formula & space group & system & method & displacement of the F atom from the nearest ideal Ni lattice site [angstrom] \\
\hline
Ni2Al3 & P-3m1 & interstitial F, having pushed one Ni off its site & r2SCAN & 1.16 \\